formula  symmetry  expt.  theory  result
FLi2O2Sc  Pmmn  -  r2SCAN shifted to the HSE06 gap  n∞ 1.76; clamped-ion dielectric permittivity ε(∞) 3.09; refractive index at a wavelength of 589 nm 1.78; birefringence in the long-wavelength limit 0.052; birefringence value (Δn) at λ = 589 nm 0.056; Abbe number 48
AgBi3O6  P2/m  -  GW (G0W0@r2SCAN)  quasiparticle residue at the top of the valence band 0.72; spectral weight of the quasiparticle peak at the CBM 0.73
Ba3IrIn2  C2/c  -  DFT-r2SCAN  average volume per atom 37.7 Å3/atom
GdNi5  P6/mmm  saturation moment per atom = 1.02 μB (CaCu5 type, 1.4 K)  DFT-r2SCAN  magnetic polarization J 0.76 T; electron spin polarisation at εF 56 %